Calculated properties

hydroxylated monoclinic ZrO2(-111), with 4.5 bridging OH per nm², reacted H2Se (split into HSe (on Zr) and H (on O)), coverage 0.75 per nm² | r2SCAN on r2SCAN+rVV10 geometries (remark: other products may be lower) | vacuum level (VL) shift due to the adsorbate, referenced to the adsorbate-free surface 0.29 eV
bare 4H-SiC(11-20), reacted EtSH (split into C2H5S (on Si) and H (on C)), coverage 0.93 per nm² | r2SCAN on r2SCAN+rVV10 geometries (remark: other products may be lower) | vacuum level (VL) shift due to the adsorbate, referenced to the adsorbate-free surface -0.28 eV
α-cristobalite SiO<sub>2</sub>(101) with 4.9 Q³ silanols/nm², adsorbed product of the step O-V(NMe2)3* + H2O → O-V(NMe2)2(OH)* + HNMe2 (earlier: V(NMe2)4 binds at O-H and loses NMe2 as HNMe2), adsorbate coverage of 0.61 per nm² | r2SCAN on r2SCAN+rVV10 geometries (remark: the product may have lower forms) | vacuum level (VL) shift due to the adsorbate, referenced to the adsorbate-free surface -0.92 eV
hydroxylated α-Al<sub>2</sub>O<sub>3</sub>(0001) surface with 15.3 bridging OH groups per nm², adsorbed product of the step O-H* + (O)2SiHCl* → (O)3SiH* + HCl (earlier: SiHCl3 binds at O-H and loses Cl as HCl, then the grafted group loses Cl as HCl to another O-H), adsorbate coverage of 0.73 per nm² | r2SCAN on r2SCAN+rVV10 geometries (remark: the product may have lower forms) | vacuum level (VL) shift due to the adsorbate, referenced to the adsorbate-free surface 0.33 eV